With HSE06 on r2SCAN geometries, we obtain for a Ga atom (bonded to 4 O at 1.79 to 1.91 Å) in melt-quenched amorphous InGaZnO4 (quench rate 3 K/ps) (defect-free, quenched sample 2) (remark: such values missed their lab check; a learned potential made the glass; the sign means little, as η is near 1) a ⁷¹Ga quadrupolar coupling constant C_Q of 12.7 MHz.